Calculated properties

compound, system, theory, remark, length of the new Cl-Hf bond in the product [Å]
"fluorinated monoclinic HfO2(-111), with 18.3 F per nm²", "ligand transfer F* + AlCl3 → Cl* + AlFCl2, which hands Cl to a top Hf atom (originally bonded to 5 F and 3 O), 1.31 nm² cell", r²SCAN+rVV10, "other bonds change too; the starting site has a lower form; the surface is metastable, as it has a lower form", 2.35